[r²SCAN] AlInMg3 (space group #62): nearest neighbours (Mg–Al) = 2.97 Å, nearest neighbours (Mg–In) = 3.03 Å
[r²SCAN] ordered Cu4Se2.5S0.5 (space group #216): nearest neighbours (Cu–S) = 2.23 Å, nearest neighbours (Cu–Se) = 2.35 Å
[r²SCAN] Rh2Ni5Ta (space group #55): nearest neighbours (Ni–Rh) = 2.54 Å, nearest neighbours (Ni–Ni) = 2.55 Å, nearest neighbours (Ta–Rh) = 2.59 Å
[r²SCAN] Tl4Y5Li4 (space group #87): nearest neighbours (Li–Tl) = 2.81 Å, nearest neighbours (Y–Tl) = 3.17 Å
[r²SCAN] AuAg2Ba8N (space group #10): nearest neighbours (Ba–N) = 2.75 Å, nearest neighbours (Ba–Au) = 3.27 Å, nearest neighbours (Ba–Ag) = 3.38 Å
[r²SCAN] ThRh2Si2 (space group I4/mmm): nearest neighbours (Rh–Si) = 2.43 Å, nearest neighbours (Th–Si) = 3.16 Å
[r²SCAN+rVV10] BiLaS (space group #139): nearest neighbours (La–S) = 2.86 Å, nearest neighbours (Bi–Bi) = 3.03 Å
[r²SCAN] Ga7Au4Ca3 (space group #12): nearest neighbours (Au–Ga) = 2.59 Å, nearest neighbours (Ca–Au) = 3.08 Å, nearest neighbours (Ca–Ga) = 3.11 Å
[r²SCAN] ScYLa (space group #156): nearest neighbours (Y–Sc) = 3.40 Å, nearest neighbours (La–Sc) = 3.46 Å
[r²SCAN] FeMn3As2 (space group #72): nearest neighbours (Fe–As) = 2.53 Å, nearest neighbours (Mn–As) = 2.54 Å
[r²SCAN] Co3LaSi7 (space group #167): nearest neighbours (Co–Si) = 2.32 Å, nearest neighbours (La–Co) = 3.00 Å
[r²SCAN] InYb3C (space group #221): nearest neighbours (Yb–C) = 2.44 Å, nearest neighbours (Yb–In) = 3.46 Å
[r²SCAN] Ni13Ce3B2 (space group #191): nearest neighbours (Ni–B) = 2.03 Å, nearest neighbours (Ni–Ni) = 2.44 Å, nearest neighbours (Ce–B) = 2.84 Å, nearest neighbours (Ce–Ni) = 2.84 Å
[r²SCAN] neodymium disulfide (space group #129): nearest neighbours (S–S) = 2.81 Å, nearest neighbours (Nd–S) = 2.92 Å
[r²SCAN] PtAgF6 (space group #2): nearest neighbours (Pt–F) = 1.93 Å, nearest neighbours (Ag–F) = 2.14 Å
[r²SCAN+rVV10] K2FrH3 (space group #164): nearest neighbours (K–H) = 2.85 Å, nearest neighbours (Fr–H) = 3.14 Å
[r²SCAN] AuNi2Mo (space group #123): nearest neighbours (Mo–Ni) = 2.59 Å, nearest neighbours (Au–Au) = 2.69 Å
[r²SCAN] TaV2Co5 (space group I4/mmm): nearest neighbours (V–Co) = 2.44 Å, nearest neighbours (Co–Co) = 2.55 Å, nearest neighbours (Ta–Co) = 2.55 Å
[r²SCAN] Rh3NiTi4 (space group #123): nearest neighbours (Ti–Ni) = 2.59 Å, nearest neighbours (Ti–Rh) = 2.66 Å
[r²SCAN] Sn4RhCo (space group #15): nearest neighbours (Co–Sn) = 2.53 Å, nearest neighbours (Rh–Sn) = 2.64 Å
[r²SCAN+rVV10] BaSr2GeI8 (space group P2/m): nearest neighbours (Ge–I) = 3.00 Å, nearest neighbours (Sr–I) = 3.26 Å, nearest neighbours (Ba–I) = 3.38 Å
[r²SCAN] IrTaLa (space group #129): nearest neighbours (Ta–Ir) = 2.59 Å, nearest neighbours (La–Ir) = 3.07 Å
[r²SCAN] Zr2MnLi3Se6 (space group #12): nearest neighbours (Zr–Se) = 2.71 Å, nearest neighbours (Mn–Se) = 2.72 Å, nearest neighbours (Li–Se) = 2.74 Å
[r²SCAN+rVV10] InRb3I4 (space group #65): nearest neighbours (In–I) = 3.53 Å, nearest neighbours (Rb–I) = 3.60 Å